According to GGA-PBEsol, PrAuAl3 (I4mm) has a volume of 19.9 A^3/atom.
According to HSE, monoclinic CoIr$_7$Zn$_4$ (C2, no. 5) has a DOS near E$_F$ (about ±0.4 eV) of 0.477 states/eV per atom, a spin polarization P close to the Fermi level of 11.39 % and a largest local spin magnetic moment μ$_{spin}$ of 2.283 μB.